First-principles data

We ran DFT-r2SCAN on IrPt3Ge2Si2 (Pm) (+2% biaxial strain in the (001) plane) and found that its computed band gap is 0.0 eV.
We ran DFT-r2SCAN on PdNiGeSi (Pmn2_1) (-1% biaxial strain in the (100) plane) and found that its computed band gap is 0.0 eV.
We ran DFT-HSE06 on LaCr2BO6 (R32) (+2.25% shear strain between [1-100] and [0001]) and found that its computed band gap is 3.9 eV.
We ran HSEsol on B2AlAsSb2 (P3m1) and found that its computed band gap is 1.2 eV.
We ran TASK on Be2Cd2Se3Te (P3m1) and found that its computed band gap is 2.5 eV.
When RuNi (P4/mmm) (on the lattice of RuIr) is calculated with DFT-r2SCAN, the computed band gap is 0.0 eV.
We ran GW (G₀W₀@PBE) on BeZnO2 (P3m1) (-1.5% uniaxial strain along [1-100], other dimensions held) and found that its computed band gap is 4.0 eV.
Measurements on ScYO3 (phase not stated) find a band gap of 5.8 eV (film, co-sputtered on Ge). When ScYO3 (R-3c) is calculated with HSE06+D3(BJ), the computed band gap is 5.0 eV.